Computed values

* BiSbOS2 in Cm: WC energy of mixing from Bi2OS2 and Sb2OS2 in the C2/m structure -2.615 meV/atom